Computed values

Q: What does DD-PBE0 on HSE06 geometries give for the Sn_{Hf}-Ti_{Hf} complex in monoclinic hafnium oxide (charge -1, spin 1/2, about C1 symmetry, nucleus: Hf with 7 O at 2.05 to 2.25 Å, 3.38 Å from the atom with the most spin)?
A: The spin-up minus spin-down electron count in the atom's Voronoi cell is 0.003 electrons.

Q: What does r2SCAN on HSE06 geometries give for Zn on Si's site in 3C-SiC (F-43m) (3C polytype, charge -1, spin 1/2, about C3v symmetry, nucleus: C with 3 Si at 1.86 Å and 1 Zn at 2.19 Å, with the most spin)?
A: The spin-up minus spin-down electron count in the atom's Voronoi cell is 0.472 electrons.